Computed values

At the DFT (r2SCAN) level, intermetallic Sc3MgAg4 (P4/mmm, tetragonal) shows a ΔE_f of -0.25 eV per atom.

According to strained cells' stresses (r2SCAN+rVV10), WTeS (P-3m1) has a longitudinal elastic stiffness given to AMSET of 78 GPa.